DFT results

## gas-phase oxidative addition Ru(CH3)Cp(CO) + SiH2Cl2 → Ru(SiH2Cl)(CH3)CpCl(CO)
ωB97X-D3(BJ) results
remark: the bond is only partly broken in the product
interatomic distance of the former Si–Cl bond in the product: 2.48 Å
Mayer bond order (MBO) of the cleaved Si–Cl bond in the product: 0.41
product Ru-Si bond length (bond formed by the reaction): 2.40 Å
MBO of the newly formed Ru–Si bond in the product: 0.70
product Ru-Cl bond length (bond formed by the reaction): 2.39 Å
MBO of the newly formed Ru–Cl bond in the product: 0.70

## intermediate in the aqueous cleavage of the Si-Cl bond of SiCl2(OH)-Cl by HF2⁻, 3 further explicit waters, etchant at 1 mol/L, associative path; at this point: adduct
B3LYP-D4/C-PCM results
length of the Si–Cl bond to the leaving group: 2.338 Å
interatomic distance between Si and F in the new bond: 1.622 Å
bond angle between the newly attached and departing groups: 86 deg

## the transition state of the gas-phase abstraction SiHCl3 + H → SiHCl2 + HCl, doublet path
ωB97X-D3(BJ) results
length of the Si-Cl bond being cleaved: 2.29 Å
Mayer bond order for the Si-Cl bond being cleaved: 0.75
incipient H–Cl bond distance: 1.93 Å
Mayer bond order of the forming H-Cl bond: 0.24

## metathesis reaction GeCl4 + Si2H6 → GeHCl3 + SiH3SiH2Cl in the gas phase
ωB97X-D3(BJ) results
length of the newly formed Si–Cl bond in the second product: 2.06 Å
BO_Mayer(Si–Cl) of the new bond in product 2: 1.11
Hirshfeld partial charge on Si at the reaction center of the second product: 0.25 e

## gaseous SiCl2I⁺, singlet, cation of: dichloroiodosilyl radical
ωB97X-D3(BJ) results
Si–Cl interatomic distance (central atom to ligand): 1.954 Å
d(Si–I): 2.294 Å
Cl–Si–Cl angle: 117 deg
angle subtended at Si by Cl and I: 121 deg

## gaseous SiCl2(C2H4)⁺, doublet, cation of: dichloro(ethylene)silicon
ωB97X-D3(BJ) results
Si–Cl interatomic distance (central atom to ligand): 1.966 Å
shortest Si–C bond length (central atom to ligand): 1.947 Å
maximum Si–C distance (central atom to ligand): 1.955 Å
C2H4-Si-Cl angle: 120 degrees
Cl–Si–Cl angle: 119 deg

## gaseous SiCl3(dmae), dmae: 2-dimethylaminoethoxo
PBE0-D3(BJ) results
R(Si-Cl), central atom-ligand: 2.036 Å
R(Si-O), central atom-ligand: 1.607 Å
R(Si-N), central atom-ligand: 3.162 Å
intrinsic atomic orbital (IAO) charge of the central Si atom: 1.31 e
Bader partial charge on the Si centre: 3.06 e

## intermediate of the gas-phase reaction SiCl(CH3)3 + Si(CH3)(OSiH3)3 → Si(CH3)4 + SiCl(OSiH3)3, singlet, whose only reacting bonds are the old Si-C and the new Si-C; second reactant: a molecular model of a methyl; surface modeled: a low-k organosilicate
ωB97X-D3(BJ) results
Si-Cl bond length (bond that breaks during the reaction): 3.42 Å
Mayer bond order (MBO) of the Si–Cl bond cleaved during the reaction: 0.06
Si-C bond length (bond that breaks during the reaction): 1.92 Å
Mayer bond order (MBO) of the Si–C bond cleaved during the reaction: 0.89
r_Si–C (bond formed during the reaction): 1.98 Å
silicon-carbon bond order from Mayer analysis for the bond that the reaction forms: 0.81

## TS of the ligand exchange SiHCl3(g) + SiH(CH3)3(g) → SiH2Cl2(g) + SiCl(CH3)3(g), on the singlet surface
ωB97X-D3(BJ) results
incipient Si–Cl bond distance: 2.58 Å
Mayer bond order of the forming Si-Cl bond: 0.41

## the transition state of the gas-phase silylation Ta(CH3)3Cl2 + Si2H6 → Ta(SiH3)(CH3)3Cl + SiH3Cl, singlet path
ωB97X-D3(BJ) results
incipient Si–Cl bond distance: 2.28 Å
Mayer bond order of the forming Si-Cl bond: 0.71

## TS of the ligand exchange SiCl4(g) + AlH3(g) → SiHCl3(g) + AlH2Cl(g), step 1 of 2 on the singlet surface
ωB97X-D3(BJ) results
Si-Cl bond length (bond that breaks during the reaction): 2.11 Å
Mayer bond order (MBO) of the Si–Cl bond cleaved during the reaction: 0.95
Al-H bond length (bond that breaks during the reaction): 1.61 Å
Mayer bond order (MBO) of the Al–H bond cleaved during the reaction: 0.70
r_Si–H (bond formed during the reaction): 2.10 Å
silicon-hydrogen bond order from Mayer analysis for the bond that the reaction forms: 0.23

## the gas-phase oxidative addition Ir(EtCp) + SiH2Cl2 → Ir(SiH2Cl)(EtCp)Cl
ωB97X-D3(BJ) results
interatomic distance of the former Si–Cl bond in the product: 3.13 Å
Mayer bond order (MBO) of the cleaved Si–Cl bond in the product: 0.05
product Ir-Si bond length (bond formed by the reaction): 2.34 Å
MBO of the newly formed Ir–Si bond in the product: 0.97
product Ir-Cl bond length (bond formed by the reaction): 2.26 Å
MBO of the newly formed Ir–Cl bond in the product: 0.90

## the transition state of the gas-phase oxidative addition RhCl(CO) + SiH2Cl2 → Rh(SiH2Cl)Cl2(CO), singlet path, step 2 of 2
ωB97X-D3(BJ) results
Si-Cl bond length (bond that breaks during the reaction): 2.53 Å
Mayer bond order (MBO) of the Si–Cl bond cleaved during the reaction: 0.41
r_Rh–Si (bond formed during the reaction): 2.26 Å
rhodium-silicon bond order from Mayer analysis for the bond that the reaction forms: 0.87
r_Rh–Cl (bond formed during the reaction): 2.33 Å
rhodium-chlorine bond order from Mayer analysis for the bond that the reaction forms: 0.73

## bimolecular gas-phase insertion step SiH2 + SiCl4 → SiH2ClSiCl3
ωB97X-D3(BJ) results
interatomic distance of the former Si–Cl bond in the product: 3.51 Å
Mayer bond order (MBO) of the cleaved Si–Cl bond in the product: 0.02
Si-Si distance (new bond in the product): 2.32 Å
Si-Si Mayer bond order (new bond in the product): 0.91
product Si-Cl bond length (bond formed by the reaction): 2.05 Å
MBO of the newly formed Si–Cl bond in the product: 1.15